Bi2O4Sr (C2/m, monoclinic), P at the O position (site 2 of 4), 1 in 16 | DFT (LDA) (remark: doubtful: it includes the strain energy of another functional's geometry) | substitution energy 5.33 eV
Ag2BaGa4Pd (R-3m, rhombohedral) | DFT (r2SCAN) | lattice constant a 4.406 Å | lattice constant c 29.56 Å
Mg4STe4Zn (P1, triclinic) | SevenNet-l3i5 (machine-learned potential) | volume 31.1 Å³ per atom
PtS6SnTa, 2D form | hybrid DFT (HSE06) (remark: doubtful) | work function 5.28 eV
Ag2Au3In4 (P3m1, trigonal), (11-20) face, 9.0 Å film | hybrid DFT (HSE06) (remark: doubtful) | density of states within about 0.2 eV of the Fermi level 0.379 states/eV per atom
Ba3HfFe2O9 (P-3m1), neutral O vacancy (next to 2 Fe), 30-atom cell | DFT-PBEsol (remark: doubtful: the moment doesn't fit the electron count, so bands are partly filled on this k-mesh) | calculated gap between filled and empty levels 0.000 eV
ScRuRh2B (P4/mmm), neutral H interstitial, 30-atom cell | DFT (r2SCAN) | largest shift of a host atom 0.110 Å
BaO6PbTi2 (Amm2, orthorhombic) | DFT (r2SCAN) | calculated widest gap near the Fermi level 2.267 eV | calculated gap between filled and empty levels 2.267 eV
Al3As7Ga5Sb (Pm, monoclinic), In at the Al position (site 1 of 3), 1 in 6 | MS-PBEl (remark: doubtful: it includes the strain energy of another functional's geometry) | substitution energy 0.75 eV
HfPd2Ag (P4/mmm), (110) surface, 4.8 Å film | DFT-PBEsol | density of states within about 0.2 eV of the Fermi level 0.477 states/eV per atom
Hf3Se8Ti (P1, triclinic) | DFT-PBEsol (remark: doubtful: the gap is so narrow that the bands may be inverted) | hole mass (harmonic mean over directions) 0.243 m_e
As5Ga6InP2 (Imm2, orthorhombic), Al at the Ga position (site 5 of 6), 1 in 12 | TASK | calculated widest gap near the Fermi level 1.654 eV | calculated gap between filled and empty levels 1.654 eV
CaNi4Si6 (I-42m), (001) surface, 8.4 Å film | hybrid DFT (HSE06) | work function 4.56 eV
B3 ClLi, (1 1 0) face, 3.8 Å film | DFT (r2SCAN) | ionization energy 8.13 eV
GaHf4N2Sn (P-6m2, hexagonal), (11-20) face, 4.8 Å film | hybrid DFT (HSE06) (remark: doubtful: it includes the strain energy of another functional's geometry) | surface energy 1.76 J/m²
Al4La (I4/mmm, tetragonal), neutral B interstitial defect, 25-atom cell, La-rich | BEEF-vdW | formation energy 1.84 eV